First-principles data

orthorhombic HfO2 (space group #29), Ti at the Hf position adjacent to interstitial H, charge -2, spin 1/2, about C1 symmetry, nucleus: O with 2 Hf at 2.05 to 2.07 Å, 1 Ti at 2.08 Å and 1 H at 2.34 Å, 2.08 Å from the atom with the most spin; r2SCAN on HSE06 geometries (remark: the electron may be partly the host's own); quadrupole coupling eQVzz/h of ¹⁷O: 1.37 MHz; net spin on the atom (in its Voronoi cell): -0.005 electrons